First-principles data

formula	space group	case	theory	remark	result
Sc2Rh4Ag2B	I4/mmm	-	LDA	doubtful: it includes the strain energy of another functional's geometry	E_form -0.60 eV atom⁻¹
Co3Ni3Pd2	Pmmm	-	PBEsol	-	E_form 0.06 eV atom⁻¹
Al3Ga4N4P3	Imm2	-	r²SCAN	-	volume per atom 14.6 A^3/atom
Ag4Cu5	I4/mmm	-	MACE-MPA-0 (machine-learned potential)	-	G_VRH 26.58 GPa; E_VRH 73.17 GPa; c11 120.5 GPa; c12 77.22 GPa; c13 96.21 GPa; c33 108.2 GPa
C7H5IO2	P21	at 3 GPa	r2SCAN+D3(BJ)	-	hole conductivity effective mass (directional harmonic mean) 1.242 m0
Hf6InGaN	P3m1	-	HSE06	-	volume per atom 19.0 A^3/atom
Fe5Co2Pt	R3m	-	PBEsol	-	volume per atom 11.7 A^3/atom
VZrS2Se2	P-3m1	at 1 GPa	rev-vdW-DF2	-	volume per atom 20.6 A^3/atom
H8Ni3P2O12	P21/c	-	TPSSh	-	calculated bandgap 3.59 eV
YMn2Sn2	I4/mmm	-	LDA	not the ground state	magnetization M 1.29 Bohr magnetons per atom
chalcopyrite-type CuPN2	-	-2.4% uniaxial strain along [001]	PBEsol	-	conduction-band effective mass 0.41 m0
ordered HfGa0.75Al0.25	Pmm2	-	r²SCAN	-	Debye temperature (elastic) 329.6 K